Calculated properties

HLE17 gives NaCdIrH$_6$ (F$\bar{4}$3m) (at 2.5 GPa) a theoretical E$_g$ of 4.31 eV.
HSE06 gives ordered Al$_{0.5}$In$_{0.5}$O (I4mm) a theoretical E$_g$ of 3.40 eV.